Calculated properties

GaIn3Al4N8 (space group Cm) by PBEsol (remark: doubtful: it relaxed to a cell whose proportions differ from the given one's by over 8%) -> mixing enthalpy with respect to P3m1 AlGaN2 and P3m1 AlInN2 8.748 meV/atom